DFT results

(110) cubic Sr<sub>2</sub>InSn surface [Fm-3m], 8.5 Å thick layer by vdW-DF-cx → E<sub>vac</sub> − E<sub>F</sub> 3.37 eV
(100) orthorhombic Rh<sub>3</sub>GeBi<sub>2</sub> surface [Cmc2<sub>1</sub>], 11.6 Å thick layer by DFT (LDA) → E<sub>vac</sub> − E<sub>F</sub> 4.55 eV
BaSr2Au6, (10-10) film, about 7 Å thick ({11-20} on the underlying hexagonal axes), with Ag for the outermost Au by DFT (LDA) → E<sub>vac</sub> − E<sub>F</sub> 3.77 eV
(100) CaBe2Ge2-type SrPd<sub>2</sub>Sb<sub>2</sub> surface, 9.3 Å thick layer by hybrid DFT (HSE06) → E<sub>vac</sub> − E<sub>F</sub> 4.02 eV
(101) tetragonal NiAuSn<sub>4</sub> surface [P4/mmm], 7.4 Å thick layer by BEEF-vdW → E<sub>vac</sub> − E<sub>F</sub> 4.32 eV
(010) orthorhombic Sc<sub>3</sub>RhGaAl<sub>2</sub>Sn<sub>2</sub> surface [Amm2], 17.9 Å thick layer by DFT (r2SCAN) → E<sub>vac</sub> − E<sub>F</sub> 3.85 eV
(101) tetragonal Pt<sub>2</sub>Ni<sub>3</sub>Al<sub>5</sub> surface [P4/mmm], 5.8 Å thick layer by hybrid DFT (HSE06) → E<sub>vac</sub> − E<sub>F</sub> 4.18 eV
(110) cubic YRuRhSn surface [F-43m], 6.9 Å thick layer by DFT (r2SCAN) → E<sub>vac</sub> − E<sub>F</sub> 3.73 eV